DFT results

1. In2BiSb in I-42d: r²SCAN+rVV10 V/N 36.2 Å³ per atom
2. Pb7GeTe8 in Fm-3m: r²SCAN+rVV10 V/N 33.2 Å³ per atom
3. Fe7Li4O12 in P2_1: r²SCAN+U V/N 9.5 Å³ per atom
4. perovskite dysprosium orthogallate: r²SCAN+U V/N 10.9 Å³ per atom
5. Ag3TaS4 in P-43m: r²SCAN+rVV10 V/N 27.2 Å³ per atom
6. Cu3Zr3C in Fd-3m: r²SCAN V/N 15.2 Å³ per atom
7. SnMgCu2Te4 in I-42m: optB86b-vdW V/N 30.1 Å³ per atom
8. NiFe4 in C2/m: GGA-PBEsol V/N 10.3 Å³ per atom
9. Ho2Fe3Al in R-3m: r²SCAN V/N 17.0 Å³ per atom
10. BiAuPd4 in C2/m: r²SCAN V/N 16.9 Å³ per atom
11. BeAg2GeSe4 in I-4: r²SCAN V/N 23.0 Å³ per atom
12. BeCa2N2 in I4/mmm: r²SCAN V/N 14.4 Å³ per atom